Simulation summary

When Co (P63/mmc) (in tension along [2-1-10], other stresses relaxed) is calculated with DFT (PBEsol), the transverse strain ε⊥ orthogonal to [0001] and the load under an applied tensile strain of 1% is -0.4 %, the transverse strain ε⊥ orthogonal to [0001] and the load under an applied tensile strain of 2.5% is -1.0 %, the transverse strain ε⊥ orthogonal to [0001] and the load under an applied tensile strain of 5% is -2.1 %, the transverse strain ε⊥ orthogonal to [0001] and the load under an applied tensile strain of 6.2% is -2.7 %, the transverse strain ε⊥ orthogonal to [0001] and the load under an applied tensile strain of 7.5% is -3.3 % and the transverse strain ε⊥ orthogonal to [0001] and the load under an applied tensile strain of 8.1% is -3.6 %.